Simulation summary

| crystal | system | theory | remark | stable charge with the Fermi level at the VBM of orthorhombic Hf0.5Zr0.5O2 [e] | stable charge with the Fermi level at the CBM of orthorhombic Hf0.5Zr0.5O2 [e] |
|---|---|---|---|---|---|
| interstitial H near the interface of orthorhombic Hf0.5Zr0.5O2(100) on amorphous SiO2 | 2.8 Å into the amorphous SiO2 from interface 2, bonded to 1 O at charge +1, bonded to 1 Si + 1 Zr at charge -1 | r2SCAN | one site in one model; shallow levels aren't counted; its depth differs with its charge | 1 | -1 |